DFT results

PBE+D3(BJ) run on MoS4W (Pm), (001) in-plane biaxial strain of +2.25% (remark: without LO-TO splitting) finished: top zone-centre optical mode = 440 1/cm
GFN1-xTB (tight binding) run on SnSi2Ge3 (P3m1), at 2 GPa finished: V/N = 23.9 Å³ per atom